{"compound": "Ge4Sn3Se2Te5", "space_group": "R3m, no. 160", "method": "r2SCAN", "remark": "doubtful: the gap is so narrow that the bands may be crossed or inverted", "calculated energy band gap [eV]": 0.03}
{"compound": "Pb3P2Se6", "space_group": "P-3, no. 147", "method": "PBEsol", "calculated energy band gap [eV]": 0.55}
{"compound": "USn", "space_group": "I41/amd, no. 141", "method": "HSE06", "remark": "doubtful: it relaxed to a cell whose proportions differ from the given one's by over 8%", "calculated energy band gap [eV]": 0.00}
{"compound": "CaCoNiGe2", "space_group": "I-4m2", "system": "-3% biaxial strain in the (001) plane, other dimensions held", "method": "HSE06", "calculated energy band gap [eV]": 0.00}